Calculations on W2MoSe4S2 [P3m1] with r2SCAN+D4 (remark: or more) yield an electron effective mass in the heaviest direction of 50 m_e and an effective hole mass mh* along the direction of largest mass of 50 m_e.

Calculations on InSnTe [R-3m] with vdW-DF3-opt2 yield an exfoliation energy of 18.5 meV/Å².

Experimentally, CaZn2 (Imma) has a formation enthalpy of -22.5 kcal/mol (298 K). Calculations on CaZn2 [P63/mmc] with r2SCAN meta-GGA yield a ΔEf of -0.30 eV/atom.

Calculations on CaAg2Cl4 [Cmmm] with r2SCAN+rVV10 yield a ΔEf of -1.56 eV/atom.